{"compound": "Mg₂ZnC₃N₆", "space_group": "C2/m", "system": "at 8 GPa", "method": "HSEsol", "mean atomic volume [Å³/atom]": 10}
{"compound": "Zr₂PtS₄Se₂", "space_group": "P3m1", "method": "HSE06+D3(BJ)", "mean atomic volume [Å³/atom]": 21}